| formula | case | method | result |
|---|---|---|---|
| first transition state in the aqueous oxidation of the Si-C bond of Si(OH)2F-CH2SiH3 (a cluster model of SiC or SiCO) by HO2⁻ | 3 further explicit waters, etchant at 1 mol/L, multistep oxidation; at this point: Si-O forms | B3LYP-D4/C-PCM | Si-C bond distance (bond to the leaving group) 1.858 Å; magnitude of the unstable-mode frequency 96 1/cm; internuclear distance of the nascent Si–O bond 2.416 Å; attack angle relative to the bond to the leaving group 82 ° |
| third transition state in the aqueous cleavage of the Si-C bond of SiF3-CH=CH2 (a cluster model of a low-k film, as made or after a plasma) by water | 3 further explicit waters, in pure water, associative path; at this point: Si-O forms, Si-C breaks and 2 H transfers | B3LYP-D4/C-PCM | Si-C bond distance (bond to the leaving group) 1.981 Å; magnitude of the unstable-mode frequency 828 1/cm; internuclear distance of the nascent Si–O bond 3.274 Å; attack angle relative to the bond to the leaving group 54 ° |
| second intermediate in the aqueous cleavage of the Si-C bond of Si(OH)2F-CH2SiH3 (a cluster model of SiC or SiCO) by NH2O⁻ | 3 further explicit waters, etchant at 1 mol/L, associative path; at this point: adduct | B3LYP-D4/C-PCM | Si-C bond distance (bond to the leaving group) 1.945 Å |